Simulation summary

* CaRhPtO₆ (P312): vdW-DF2 density of states within about 0.2 eV of the Fermi level 0.459 states/eV per atom, spin polarisation near the Fermi level -73.23 %, largest spin moment on one atom 0.930 μB
* Hf₃MoC₄ (Pm-3m): LDA density of states within about 0.2 eV of the Fermi level 0.339 states/eV per atom
* HfNbV₄ (F-43m): TM density of states within about 0.2 eV of the Fermi level 1.915 states/eV per atom
* Fe₂CoZn (P4mm): HSE density of states within about 0.2 eV of the Fermi level 0.325 states/eV per atom, spin polarisation near the Fermi level -25.15 %, largest spin moment on one atom 3.050 μB
* Au₃Ag₂ (C2/m), +1.2% biaxial strain in the (001) plane: LDA density of states within about 0.2 eV of the Fermi level 0.258 states/eV per atom
* LaGa₃Al₄ (P4/mmm): vdW-DF-cx density of states within about 0.2 eV of the Fermi level 0.415 states/eV per atom
* RuNi (R-3m): TM density of states within about 0.2 eV of the Fermi level 1.276 states/eV per atom, mean Fermi velocity 3.792 10⁵ m/s
* Yb2ScInO (P4/mmm): GGA-PBEsol (remark: doubtful: the average over energy may be far from the value at the Fermi level itself, and can even change the other way) density of states within about 0.2 eV of the Fermi level 3.486 states/eV per atom
* BaCuGe (P-6m2): HISS density of states within about 0.2 eV of the Fermi level 0.413 states/eV per atom, mean Fermi velocity 6.199 10⁵ m/s
* Ti₃AlB (Pm-3m): LAK density of states within about 0.2 eV of the Fermi level 0.543 states/eV per atom
* L12 TiIr₃ (Pm-3m): vdW-DF2 density of states within about 0.2 eV of the Fermi level 0.835 states/eV per atom, mean Fermi velocity 4.271 10⁵ m/s
* Pd₅In (Cmmm): GGA-PBEsol density of states within about 0.2 eV of the Fermi level 0.907 states/eV per atom, shear modulus (Hill average) 54.60 GPa, Young's modulus (Hill average) 149.0 GPa, Poisson's ratio (Hill average) 0.365, longitudinal speed of sound in a polycrystal 4.672 km/s, transverse speed of sound in a polycrystal 2.155 km/s